BaSrNCl in R3m, (11-20) surface, 11.8 Å film; DFT-PBEsol; surface energy 0.58 J/m²
rhombohedral trinickel diselenide(0001) in R32, no. 155, t_film = 14.2 Å; MACE-MPA-0 (machine-learned potential); surface energy 1.00 J/m²
HfSe3, sheet; HISS; calculated widest gap near the Fermi level 1.588 eV; calculated gap between filled and empty levels 1.588 eV
Ag2Al(100) in C2/m, no. 12, t_film = 9.9 Å; DFT-r2SCAN; mean distance to the nearest neighbour 2.699 Å; distance between the film's outermost nuclei 8.793 Å; shortest distance between two atoms 2.643 Å